Calculated properties

At the PBE+D3(BJ) level, a sheet of ZrSSe (P3m1, No. 156) (2 layers) shows a mean nearest-neighbour distance of 2.601 Å, a height difference Δz between the highest and lowest atoms of 8.964 Å and an average layer-to-layer distance of 5.910 Å. According to DFT-PBE, the (11-20) facet of delta1-MoN (8.6 Å film) has a mean nearest-neighbour distance of 2.122 Å, a height difference between the highest and lowest nuclei in the film of 7.058 Å and a closest atom–atom distance of 2.081 Å. According to DFT-PBE, the (100) surface of Hf2Ni2Al (P4/mbm) (10.5 Å film) has a mean nearest-neighbour distance of 2.567 Å, a height difference between the highest and lowest nuclei in the film of 9.011 Å and a closest atom–atom distance of 2.495 Å. At the DFT-PBEsol level, the (100) facet of LaTe2 (Pma2, No. 28) (20.3 Å film) shows a mean nearest-neighbour distance of 3.159 Å, a height difference between the highest and lowest nuclei in the film of 18.36 Å and a closest atom–atom distance of 3.064 Å. At the DFT (r2SCAN) level, the (11-20) surface of NaNbO3 (R3c) (8.2 Å film) shows a mean nearest-neighbour distance of 1.941 Å, a height difference between the highest and lowest nuclei in the film of 8.887 Å and a closest atom–atom distance of 1.729 Å. According to DFT (r2SCAN), the (10-10) surface of MgCd2Zn3O6 (P31m) (5.1 Å film) has a mean nearest-neighbour distance of 1.938 Å, a height difference between the highest and lowest nuclei in the film of 3.281 Å and a closest atom–atom distance of 1.862 Å. According to DFT-PBEsol, the (110) facet of Hf6C5 (C2/m, No. 12) (9.3 Å film) has a mean nearest-neighbour distance of 2.169 Å, a height difference between the highest and lowest nuclei in the film of 8.280 Å and a closest atom–atom distance of 2.090 Å. According to DFT-PBEsol, the (11-20) facet of CoCuAl3 (P3m1, No. 156) (4.0 Å film) has a mean nearest-neighbour distance of 2.393 Å, a height difference between the highest and lowest nuclei in the film of 2.285 Å and a closest atom–atom distance of 2.348 Å.